Compound; Space group; Method; Remark; Energy of mixing from Ba2ScNbO6 and Sr2ScNbO6 in the P4/mmm structure [meV/atom]
tetragonal Ba3SrSc2Nb2O12; P4mm, No. 99; GGA-PBE; doubtful: the cell and its end members may not have kept one structure; 0.567